Computed values

Compound & Space group & System & Method & Remark & Net magnetic moment [μB per atom] & observed \\
\hline
HfZrMoCo & #99 & in the unit cell of HfZrMoRh & r2SCAN meta-GGA & - & 0.1 & - \\
Hf2Mn3Ir & #166 & -3% isotropic strain within the (11-20) plane & HSE06 hybrid DFT & not the ground state & 1.4 & - \\
CuF3 & C2/m & -2.4% biaxial strain in the (001) plane, other dimensions held & revM06 & - & 0.5 & - \\
CdCrF6 & R-3 & on the lattice of ZnCrF6 & DFT (PBEsol) & - & 0.2 & - \\
Mn3Ga & #225 & - & HSE06 hybrid DFT & not the ground state & 3.2 & Mn3Ga (cubic D0_3, Fm-3m): saturation moment per atom 0.133 μB (film, 300 K, on V-buffered MgO, possible atomic disorder) \\
MnCu2Al3 & #65 & - & HSE06 hybrid DFT & doubtful: it relaxed to a cell whose proportions differ from the given one's by over 8% & 0.0 & - \\
MnRuZn4 & P4/mmm & - & PBEsol+SOC & - & 0.4 & - \\
CrSn2 & #180 & - & r2SCAN meta-GGA & not the ground state & 1.3 & - \\
NiWO4 (nickel tungsten oxide) & #13 & -1.5% isotropic strain within the (100) plane & vdW-DF2 & not the ground state & 0.3 & - \\
MnAl & Pm-3m & - & TPSS & - & 1.5 & - \\
NiCN2 (nickel cyanamide) & #166 & -4.5% isotropic strain within the (0001) plane & PBEsol0 & - & 0.0 & - \\
TiSiCSn & #160 & - & r2SCAN+SOC & - & 0.5 & - \\